formula; case; functional; remark; Ni 2p3/2 relative binding energy (substrate line set to zero) [eV]; Ni 2p3/2 core-level shift excluding final-state screening, relative to the same line of the substrate [eV]; ΔBE_final(Ni 2p3/2) vs. substrate peak [eV]
clean (010)-oriented NiSi surface (Pnma convention, b shorter than a and c); "surface Ni atom (bonded to 3 Si, and to N of the adsorbate; level with the adsorbate-free surface's top heavy atom) beside intact adsorbed NO, coverage 0.89 × 10¹⁴ cm⁻²"; r2SCAN ΔSCF on r2SCAN+rVV10 geometries; "its lab check passed, but had no case like this; the thin slab distorts; the surface is metastable, as it has a lower form; at best metastable, as a reacted form is lower"; -1.05; -0.83; -0.22